amorphous As22Te66Se12 by r²SCAN+rVV10 (remark: a learned potential made the glass; this method failed its lab check; its conductivities tend to be low) → Allen-Feldman thermal conductivity (100 K) 0.131 W/(m K), Allen-Feldman thermal conductivity (150 K) 0.135 W/(m K), Allen-Feldman thermal conductivity (200 K) 0.137 W/(m K), Allen-Feldman thermal conductivity (250 K) 0.138 W/(m K), Allen-Feldman thermal conductivity (400 K) 0.139 W/(m K), Allen-Feldman thermal conductivity (500 K) 0.139 W/(m K)
amorphous Ga21Se79 by r²SCAN+rVV10 (remark: a learned potential made the glass; this method failed its lab check; its conductivities tend to be low) → Allen-Feldman thermal conductivity (100 K) 0.139 W/(m K), Allen-Feldman thermal conductivity (150 K) 0.147 W/(m K), Allen-Feldman thermal conductivity (200 K) 0.151 W/(m K), Allen-Feldman thermal conductivity (250 K) 0.152 W/(m K), Allen-Feldman thermal conductivity (400 K) 0.154 W/(m K), Allen-Feldman thermal conductivity (500 K) 0.155 W/(m K)
amorphous Al89Nb11 oxide by r²SCAN+rVV10 (remark: a learned potential made the glass; this method failed its lab check; its conductivities tend to be low) → Allen-Feldman thermal conductivity (600 K) 1.70 W/(m K)
amorphous Ta2O5-ZrO2 (45 mol% ZrO2, balance Ta2O5) by r²SCAN+rVV10 (remark: a learned potential made the glass; this method failed its lab check; its conductivities tend to be low) → Allen-Feldman thermal conductivity (600 K) 0.881 W/(m K)
amorphous As38Ge29Se33 by r²SCAN+rVV10 (remark: a learned potential made the glass; this method failed its lab check; its conductivities tend to be low) → Allen-Feldman thermal conductivity (600 K) 0.193 W/(m K)
amorphous Ge35S9Sb31Se25 by r²SCAN+rVV10 (remark: a learned potential made the glass; this method failed its lab check; its conductivities tend to be low) → Allen-Feldman thermal conductivity (100 K) 0.158 W/(m K), Allen-Feldman thermal conductivity (150 K) 0.167 W/(m K), Allen-Feldman thermal conductivity (200 K) 0.171 W/(m K), Allen-Feldman thermal conductivity (250 K) 0.173 W/(m K), Allen-Feldman thermal conductivity (400 K) 0.175 W/(m K), Allen-Feldman thermal conductivity (500 K) 0.176 W/(m K)
amorphous Si0.7Sr0.3OxNy (N/(N+O) = 0.18) by r²SCAN+rVV10 (remark: a learned potential made the glass; this method failed its lab check; its conductivities tend to be low) → Allen-Feldman thermal conductivity (100 K) 0.371 W/(m K), Allen-Feldman thermal conductivity (150 K) 0.503 W/(m K), Allen-Feldman thermal conductivity (200 K) 0.597 W/(m K), Allen-Feldman thermal conductivity (250 K) 0.665 W/(m K), Allen-Feldman thermal conductivity (400 K) 0.787 W/(m K), Allen-Feldman thermal conductivity (500 K) 0.831 W/(m K)
amorphous In2O3-ZnO-SnO2-HfO2 (29.5 mol% ZnO, 24.2 mol% SnO2 and 12.1 mol% HfO2, balance In2O3) by r²SCAN+rVV10 (remark: a learned potential made the glass; this method failed its lab check; its conductivities tend to be low) → Allen-Feldman thermal conductivity (100 K) 0.442 W/(m K), Allen-Feldman thermal conductivity (150 K) 0.580 W/(m K), Allen-Feldman thermal conductivity (200 K) 0.677 W/(m K), Allen-Feldman thermal conductivity (250 K) 0.743 W/(m K), Allen-Feldman thermal conductivity (400 K) 0.844 W/(m K), Allen-Feldman thermal conductivity (500 K) 0.874 W/(m K)
amorphous Zr58Al42 oxide by r²SCAN+rVV10 (remark: a learned potential made the glass; this method failed its lab check; its conductivities tend to be low) → Allen-Feldman thermal conductivity (600 K) 1.26 W/(m K)
amorphous N0.55Si0.4H0.05 (density 2.577 g/cm³) by r²SCAN+rVV10 (remark: a learned potential made the glass; the glass is under strong stress; this method failed its lab check; its conductivities tend to be low) → Allen-Feldman thermal conductivity (100 K) 0.468 W/(m K), Allen-Feldman thermal conductivity (150 K) 0.755 W/(m K), Allen-Feldman thermal conductivity (200 K) 0.976 W/(m K), Allen-Feldman thermal conductivity (250 K) 1.14 W/(m K), Allen-Feldman thermal conductivity (400 K) 1.42 W/(m K), Allen-Feldman thermal conductivity (500 K) 1.51 W/(m K)
amorphous Hf60Zr28Ti12 oxide by r²SCAN+rVV10 (remark: a learned potential made the glass; this method failed its lab check; its conductivities tend to be low) → Allen-Feldman thermal conductivity (100 K) 0.421 W/(m K), Allen-Feldman thermal conductivity (150 K) 0.598 W/(m K), Allen-Feldman thermal conductivity (200 K) 0.733 W/(m K), Allen-Feldman thermal conductivity (250 K) 0.831 W/(m K), Allen-Feldman thermal conductivity (400 K) 0.989 W/(m K), Allen-Feldman thermal conductivity (500 K) 1.04 W/(m K)
amorphous Hf0.64Ti0.36O2 by r²SCAN+rVV10 (remark: a learned potential made the glass; this method failed its lab check; its conductivities tend to be low) → Allen-Feldman thermal conductivity (100 K) 0.386 W/(m K), Allen-Feldman thermal conductivity (150 K) 0.557 W/(m K), Allen-Feldman thermal conductivity (200 K) 0.693 W/(m K), Allen-Feldman thermal conductivity (250 K) 0.794 W/(m K), Allen-Feldman thermal conductivity (400 K) 0.961 W/(m K), Allen-Feldman thermal conductivity (500 K) 1.01 W/(m K)
amorphous Zn57In29Ga14 oxide by r²SCAN+rVV10 (remark: a learned potential made the glass; this method failed its lab check; its conductivities tend to be low) → Allen-Feldman thermal conductivity (100 K) 0.466 W/(m K), Allen-Feldman thermal conductivity (150 K) 0.596 W/(m K), Allen-Feldman thermal conductivity (200 K) 0.682 W/(m K), Allen-Feldman thermal conductivity (250 K) 0.740 W/(m K), Allen-Feldman thermal conductivity (400 K) 0.826 W/(m K), Allen-Feldman thermal conductivity (500 K) 0.851 W/(m K)
amorphous Ge16Sb13Se71 by r²SCAN+rVV10 (remark: a learned potential made the glass; this method failed its lab check; its conductivities tend to be low) → Allen-Feldman thermal conductivity (600 K) 0.144 W/(m K)
amorphous As5Ge35Se60 by r²SCAN+rVV10 (remark: a learned potential made the glass; this method failed its lab check; its conductivities tend to be low) → Allen-Feldman thermal conductivity (600 K) 0.166 W/(m K)
amorphous Si51Al27Ca22 oxide by r²SCAN+rVV10 (remark: a learned potential made the glass; this method failed its lab check; its conductivities tend to be low) → Allen-Feldman thermal conductivity (600 K) 1.13 W/(m K)
amorphous Hf0.48Y0.2Al0.17La0.15OxNy (N/(N+O) = 0.5) by r²SCAN+rVV10 (remark: a learned potential made the glass; this method failed its lab check; its conductivities tend to be low) → Allen-Feldman thermal conductivity (100 K) 0.376 W/(m K), Allen-Feldman thermal conductivity (150 K) 0.503 W/(m K), Allen-Feldman thermal conductivity (200 K) 0.600 W/(m K), Allen-Feldman thermal conductivity (250 K) 0.672 W/(m K), Allen-Feldman thermal conductivity (400 K) 0.788 W/(m K), Allen-Feldman thermal conductivity (500 K) 0.824 W/(m K)
amorphous Li2O-doped SiO2 (16.3 mol% Li2O) by r²SCAN+rVV10 (remark: a learned potential made the glass; this method failed its lab check; its conductivities tend to be low) → Allen-Feldman thermal conductivity (600 K) 1.15 W/(m K)
amorphous SnO2-Ga2O3-ZnO (15.5 mol% ZnO and 10.5 mol% Ga2O3, balance SnO2) by r²SCAN+rVV10 (remark: a learned potential made the glass; this method failed its lab check; its conductivities tend to be low) → Allen-Feldman thermal conductivity (100 K) 0.454 W/(m K), Allen-Feldman thermal conductivity (150 K) 0.608 W/(m K), Allen-Feldman thermal conductivity (200 K) 0.715 W/(m K), Allen-Feldman thermal conductivity (250 K) 0.790 W/(m K), Allen-Feldman thermal conductivity (400 K) 0.909 W/(m K), Allen-Feldman thermal conductivity (500 K) 0.945 W/(m K)
amorphous SnO2-In2O3-WO3 (28.2 mol% In2O3 and 11.5 mol% WO3, balance SnO2) by r²SCAN+rVV10 (remark: a learned potential made the glass; this method failed its lab check; its conductivities tend to be low) → Allen-Feldman thermal conductivity (100 K) 0.415 W/(m K), Allen-Feldman thermal conductivity (150 K) 0.546 W/(m K), Allen-Feldman thermal conductivity (200 K) 0.637 W/(m K), Allen-Feldman thermal conductivity (250 K) 0.701 W/(m K), Allen-Feldman thermal conductivity (400 K) 0.802 W/(m K), Allen-Feldman thermal conductivity (500 K) 0.832 W/(m K)
amorphous Si0.64H0.27N0.09 (density 2.093 g/cm³) by r²SCAN+rVV10 (remark: a learned potential made the glass; this method failed its lab check; its conductivities tend to be low) → Allen-Feldman thermal conductivity (100 K) 0.338 W/(m K), Allen-Feldman thermal conductivity (150 K) 0.439 W/(m K), Allen-Feldman thermal conductivity (200 K) 0.500 W/(m K), Allen-Feldman thermal conductivity (250 K) 0.537 W/(m K), Allen-Feldman thermal conductivity (400 K) 0.589 W/(m K), Allen-Feldman thermal conductivity (500 K) 0.603 W/(m K)
amorphous SnO2-Ga2O3 (32.5 mol% Ga2O3, balance SnO2) by r²SCAN+rVV10 (remark: a learned potential made the glass; this method failed its lab check; its conductivities tend to be low) → Allen-Feldman thermal conductivity (100 K) 0.454 W/(m K), Allen-Feldman thermal conductivity (150 K) 0.613 W/(m K), Allen-Feldman thermal conductivity (200 K) 0.723 W/(m K), Allen-Feldman thermal conductivity (250 K) 0.800 W/(m K), Allen-Feldman thermal conductivity (400 K) 0.924 W/(m K), Allen-Feldman thermal conductivity (500 K) 0.962 W/(m K)
amorphous Ge42Te58 by r²SCAN+rVV10 (remark: a learned potential made the glass; this method failed its lab check; its conductivities tend to be low) → Allen-Feldman thermal conductivity (100 K) 0.155 W/(m K), Allen-Feldman thermal conductivity (150 K) 0.161 W/(m K), Allen-Feldman thermal conductivity (200 K) 0.164 W/(m K), Allen-Feldman thermal conductivity (250 K) 0.165 W/(m K), Allen-Feldman thermal conductivity (400 K) 0.167 W/(m K), Allen-Feldman thermal conductivity (500 K) 0.167 W/(m K)
amorphous As26Ge40Se34 by r²SCAN+rVV10 (remark: a learned potential made the glass; this method failed its lab check; its conductivities tend to be low) → Allen-Feldman thermal conductivity (100 K) 0.179 W/(m K), Allen-Feldman thermal conductivity (150 K) 0.193 W/(m K), Allen-Feldman thermal conductivity (200 K) 0.199 W/(m K), Allen-Feldman thermal conductivity (250 K) 0.202 W/(m K), Allen-Feldman thermal conductivity (400 K) 0.206 W/(m K), Allen-Feldman thermal conductivity (500 K) 0.207 W/(m K)
amorphous Ag11As31S58 by r²SCAN+rVV10 (remark: a learned potential made the glass; this method failed its lab check; its conductivities tend to be low) → Allen-Feldman thermal conductivity (600 K) 0.204 W/(m K)
amorphous Al2O3-HfO2-SiO2-Sc2O3 (33.1 mol% SiO2, 20.4 mol% Al2O3 and 7 mol% Sc2O3, balance HfO2) by r²SCAN+rVV10 (remark: a learned potential made the glass; this method failed its lab check; its conductivities tend to be low) → Allen-Feldman thermal conductivity (600 K) 0.982 W/(m K)
amorphous Si0.95Al0.05OxNy (N/(N+O) = 0.5) by r²SCAN+rVV10 (remark: a learned potential made the glass; this method failed its lab check; its conductivities tend to be low) → Allen-Feldman thermal conductivity (100 K) 0.461 W/(m K), Allen-Feldman thermal conductivity (150 K) 0.719 W/(m K), Allen-Feldman thermal conductivity (200 K) 0.915 W/(m K), Allen-Feldman thermal conductivity (250 K) 1.06 W/(m K), Allen-Feldman thermal conductivity (400 K) 1.33 W/(m K), Allen-Feldman thermal conductivity (500 K) 1.42 W/(m K)
amorphous Al72La28 oxide by r²SCAN+rVV10 (remark: a learned potential made the glass; this method failed its lab check; its conductivities tend to be low) → Allen-Feldman thermal conductivity (100 K) 0.418 W/(m K), Allen-Feldman thermal conductivity (150 K) 0.621 W/(m K), Allen-Feldman thermal conductivity (200 K) 0.773 W/(m K), Allen-Feldman thermal conductivity (250 K) 0.885 W/(m K), Allen-Feldman thermal conductivity (400 K) 1.07 W/(m K), Allen-Feldman thermal conductivity (500 K) 1.13 W/(m K)
amorphous La2O3-doped ZrO2 (17.6 mol% La2O3) by r²SCAN+rVV10 (remark: a learned potential made the glass; this method failed its lab check; its conductivities tend to be low) → Allen-Feldman thermal conductivity (600 K) 1.01 W/(m K)
amorphous Al2O3-Y2O3-HfO2 (36.1 mol% HfO2 and 23.8 mol% Y2O3, balance Al2O3) by r²SCAN+rVV10 (remark: a learned potential made the glass; this method failed its lab check; its conductivities tend to be low) → Allen-Feldman thermal conductivity (600 K) 1.05 W/(m K)
amorphous As37Te63 by r²SCAN+rVV10 (remark: a learned potential made the glass; this method failed its lab check; its conductivities tend to be low) → Allen-Feldman thermal conductivity (100 K) 0.122 W/(m K), Allen-Feldman thermal conductivity (150 K) 0.126 W/(m K), Allen-Feldman thermal conductivity (200 K) 0.128 W/(m K), Allen-Feldman thermal conductivity (250 K) 0.128 W/(m K), Allen-Feldman thermal conductivity (400 K) 0.129 W/(m K), Allen-Feldman thermal conductivity (500 K) 0.129 W/(m K)
amorphous Si70Mg30 oxynitride with 60% N by r²SCAN+rVV10 (remark: a learned potential made the glass; this method failed its lab check; its conductivities tend to be low) → Allen-Feldman thermal conductivity (100 K) 0.498 W/(m K), Allen-Feldman thermal conductivity (150 K) 0.776 W/(m K), Allen-Feldman thermal conductivity (200 K) 0.981 W/(m K), Allen-Feldman thermal conductivity (250 K) 1.13 W/(m K), Allen-Feldman thermal conductivity (400 K) 1.39 W/(m K), Allen-Feldman thermal conductivity (500 K) 1.47 W/(m K)